Computed values

a (001)-oriented LiFeSn2O6 surface (space group C2/c) (11.0 Å thick) was studied in PBEsol (remark: not the ground state), where its ionization potential (IP) equals 6.42 eV. AmP (space group Fm-3m) was studied in PBEsol, where its N(E) within ~0.4 eV of EF equals 2.041 states/eV per atom, its spin polarization near EF equals 96.35 % and its largest local magnetic moment (spin contribution) equals 5.739 μ_B. Within PBEsol, the (0001) surface of U2N3 (space group P-3m1) (11.3 Å film) is found to have a nearest-neighbor distance averaged over all atoms of 2.270 Å, a vertical distance between the film's topmost and bottommost nuclei of 9.688 Å and a minimum distance between any two atoms of 2.214 Å. WCoPt2 (space group I4/mmm) was studied in HSE06, where its computed energy band gap equals 0.00 eV. A neutral Zn-on-Te antisite (Zn_Te) in ordered Cd0.25Zn0.75Se0.75Te0.25 (space group R3m) (periodic cell with 32 atoms) was studied in LC-ωPBE, where its computed energy separation between the highest filled and lowest empty states equals 5.170 eV, its net spin magnetisation per cell equals 2 μ_B and its largest local magnetic moment (spin contribution) equals 0.258 μ_B. a (110)-oriented ordered HgS0.5Se0.5 surface (space group I-42d) (12.7 Å thick) was studied in PBEsol+D3(BJ), where its CBM depth below vacuum equals 5.04 eV. Within r2SCAN, TaTiFe (space group Imma) is found to have a computed energy band gap of 0.00 eV. A N substitutional on O (N_O) in ScGeO (space group P4/nmm) (site fraction 1/8) was studied in LDA (remark: doubtful), where its N(E) within ~0.4 eV of EF equals 0.204 states/eV per atom. Within r2SCAN, a Zn substitutional on Ga (Zn_Ga) in PdNiCuGa (space group I-4m2) (site fraction 1/8) is found to have an a-axis length of 3.860 Å, a c-axis length of 6.742 Å, an avg. dopant–NN distance (12 neighbors) of 2.619 Å and a change in average atomic volume of -0.133 %. Within PET-MAD-S 1.6 (machine-learned potential), a neutral native Ge interstitial (Ge_i) in ordered SnSi2.5Ge0.5C3 (space group P1) (supercell size: 28 atoms, reference: pure elements) is found to have a ΔEf of 6.13 eV. Within HSE06, a neutral Ga-on-Al antisite (Ga_Al) (site 1 of 4) in Ga2Al4P3As3 (space group Pmm2) (periodic cell with 24 atoms) is found to have a computed maximum gap around the Fermi energy of 1.968 eV and a computed energy separation between the highest filled and lowest empty states of 1.968 eV. Sc6Al2O (space group Fm-3m) was studied in r2SCAN, where its N(E) within ~0.2 eV of EF equals 1.009 states/eV per atom.